Computed values

When an N dangling bond (backed by three Ga) with Se in place of the N near the interface of Al2O3 on GaN(0001) (1.3 Å into the GaN from interface 2, the N face, (000-1), of GaN against Al2O3) is calculated with HISS (remark: one site in one model; shallow levels aren't counted), the thermodynamically stable charge state for all Fermi levels in the GaN gap is 0.00 e.